Q: What does PET-MAD-S 1.6 (machine-learned potential) give for Si-III (at 1.5 GPa)?
A: The lowest optical phonon at the zone centre (negative if imaginary) is 171.2 cm⁻¹.

Task: estimate the PBEsol+D3+SOC result for a sheet of InSbTe₃ (+0.75% biaxial strain in its plane).
Answer: calculated band gap 0.25 eV